Simulation summary

When AgScTe2 (space group P4/mmm) (at 1 GPa) is calculated with optB86b-vdW, the N(E) within ~0.2 eV of E_F is 0.420 states/eV per atom and the Fermi-surface average of v_F is 4.722 10⁵ m/s.
We ran revPBE on ordered Si₀.₅Sn₀.₅ (space group Imm2) (remark: doubtful) and found that its N(E) within ~0.2 eV of E_F is 0.055 states/eV per atom.
When IrCo₂ (space group P3̄m1) (+1.2% uniaxial strain along [0001]) is calculated with GGA-PBEsol (remark: not the ground state), the N(E) within ~0.2 eV of E_F is 1.318 states/eV per atom, the Fermi-surface average of v_F is 3.120 10⁵ m/s, the spin polarization P close to the Fermi level is -19.40 %, the max. atomic spin moment m_s is 1.648 μ_B, the strain-induced change in total energy is 2.116 meV/atom and the longitudinal stress in uniaxial tension (+) or compression (−) is 4.860 GPa.
We ran GGA-PBE on NbNiCu₂ (space group F4̄3m) and found that its N(E) within ~0.2 eV of E_F is 0.930 states/eV per atom and its Fermi-surface average of v_F is 2.516 10⁵ m/s.